{"formula": "MoF5 + H2O2 → Mo(OOH)F4 + HF TS (protolysis, gas phase)", "case": "doublet path", "xc": "ωB97X-D3(BJ)", "incipient H–F bond distance [angstrom]": 1.12, "Mayer's bond order for the nascent hydrogen-fluorine bond": 0.53}